First-principles data

We ran hybrid DFT (HSE06) on K2Zn5Te6 (P-4m2) and found that its theoretical band gap Eg is 1.90 eV.
We ran hybrid DFT (HSE06) on NaSr4SnSe4 (P-4) and found that its theoretical band gap Eg is 0.80 eV.
We ran hybrid DFT (HSE06) on Be6BCl3F12 (R3m) and found that its theoretical band gap Eg is 6.49 eV.
We ran hybrid DFT (HSE06) on WS4 (C2/c) and found that its theoretical band gap Eg is 1.88 eV.
We ran hybrid DFT (HSE06) on Sc3InN4 (Pm-3m) and found that its theoretical band gap Eg is 1.43 eV.
We ran hybrid DFT (HSE06) on NbPtAl (F-43m) and found that its theoretical band gap Eg is 0.68 eV.
We ran hybrid DFT (HSE06) on Be2SnSiAs4 (C2) and found that its theoretical band gap Eg is 1.57 eV.
When ZnTe (F-43m) is calculated with hybrid DFT (HSE06), the theoretical band gap Eg is 2.30 eV. As measured, it has a band gap of 2.2 eV (cubic, 298 K).
We ran DFT (r2SCAN) on Sc2CoNi2Si (Amm2) and found that its theoretical band gap Eg is 0.00 eV.
We ran DFT (r2SCAN) on AgCuCdSiSe4 (I-4) and found that its theoretical band gap Eg is 0.97 eV.
We ran hybrid DFT (HSE06) on CdZn4O5 (Pna21) and found that its theoretical band gap Eg is 2.09 eV.
We ran DFT (r2SCAN) on Rh4Pd4Zn6Te (I4mm) and found that its theoretical band gap Eg is 0.00 eV.
We ran hybrid DFT (HSE06) on AuScO2 (P63/mmc) and found that its theoretical band gap Eg is 3.01 eV.
We ran DFT (r2SCAN) on BaLa2O4 (P21/m) and found that its theoretical band gap Eg is 3.76 eV.
When LaIr2Ga3 (Cmcm) is calculated with hybrid DFT (HSE06), the theoretical band gap Eg is 0.00 eV.
When Mg3MoO6 (R3) is calculated with hybrid DFT (HSE06), the theoretical band gap Eg is 3.99 eV.
We ran r2SCANh on Sr16W7SeO40 (Pm) and found that its theoretical band gap Eg is 4.07 eV.
When Nb4S (P4/nmm) is calculated with hybrid DFT (HSE06), the theoretical band gap Eg is 0.00 eV.
When InGaAl4Te6 (Cm) is calculated with HSE06+D3, the theoretical band gap Eg is 1.06 eV.
We ran hybrid DFT (HSE06) on cubic boron antimonide and found that its theoretical band gap Eg is 1.22 eV.
We ran DFT (r2SCAN) on GeAs2O7 (P21/c) and found that its theoretical band gap Eg is 3.30 eV.
When Ba3Th2Ge3 (P63/mcm) is calculated with r2SCAN+rVV10, the theoretical band gap Eg is 0.00 eV.
When NiB32As32 (P-43m) is calculated with r2SCANh, the theoretical band gap Eg is 1.74 eV.
We ran DFT (r2SCAN) on CdBON (R-3c) and found that its theoretical band gap Eg is 2.68 eV.
When NaTi2O4 (Fd-3m) is calculated with DFT (r2SCAN), the theoretical band gap Eg is 0.00 eV.
We ran DFT (r2SCAN) on NiRuP (P-62m) and found that its theoretical band gap Eg is 0.00 eV.
When LiZn8InSe7S3 (P2/m) is calculated with hybrid DFT (HSE06), the theoretical band gap Eg is 2.42 eV.
We ran DFT (r2SCAN) on K2CuVSe4 (Fddd) and found that its theoretical band gap Eg is 0.78 eV.
When Mg3AsI3 (P-3m1) is calculated with DFT (r2SCAN), the theoretical band gap Eg is 2.59 eV.
We ran G0W0 with spin-orbit coupling on CsNbSe2 (P63/mmc) and found that its theoretical band gap Eg is 0.58 eV.
We ran DD-r2SCANH with spin-orbit coupling on Rb6Pb6Ti4Si2O21 (P-31m) and found that its theoretical band gap Eg is 5.28 eV.
When Cs2MgO2 (Ibam) is calculated with hybrid DFT (HSE06), the theoretical band gap Eg is 3.27 eV.